Computed values

crystal, space group, case, method, remark, result
4H-SiC, P6_3mc, "O_i-B_C associate, in its lowest form at each charge", DD-r²SCAN, not checked against measurements, "relaxation volume (charge -1, Fermi level at the valence band top) 14.4 Å³; relaxation volume (charge -1, Fermi level at the conduction band bottom) 13.9 Å³; slope of the formation energy with tensile biaxial strain in the (001) plane (charge -1, Fermi level at the valence band top) -444 meV/%; slope of the formation energy with tensile strain under uniaxial stress along [100] (charge -1, Fermi level at the valence band top, minimum over orientations) -236 meV/%; slope of the formation energy with tensile strain under uniaxial stress along [100] (charge -1, Fermi level at the valence band top, maximum over orientations) -59 meV/%"
gaseous HfF3Cl, -, name: chlorotrifluorohafnium, B2GP-PLYP-D3(BJ)//ωB97X-D3(BJ), not checked against measurements, vertical ionization energy 12.61 eV; adiabatic ionization energy 12.03 eV; adiabatic electron affinity 0.62 eV; anion vertical detachment energy 2.23 eV
bare α-Al2O3 (0001) substrate, -, "surface Al atom (bonded to 3 O, and to C of the adsorbate; 0.2 Å above the adsorbate-free surface's top heavy atom) beside intact adsorbed GaEt3, coverage 0.73 per nm²", PBEsol ΔSCF on r²SCAN+rVV10 geometries, "its lab check passed, but had no case like this; at best metastable, as a reacted form is lower", core-level Al 2p3/2 binding-energy shift (relative to the substrate's own line) 0.38 eV
"indium-doped HfO2 in the polar Pca2_1 phase, In on 18.8% of cation sites with compensating V_O on 4.69% of O sites", -, "stress-free, one quasi-random Hf26In6O61 cell, single domain, axis 1 the long one and 3 along the polarization as counted from fluorite", r2SCAN meta-GGA, not checked against measurements; the polar phase is strongly distorted, elastic constant C11 328 GPa; elastic constant C22 376 GPa; elastic constant C33 390 GPa; elastic constant C23 131 GPa; elastic constant C13 103 GPa; elastic constant C12 125 GPa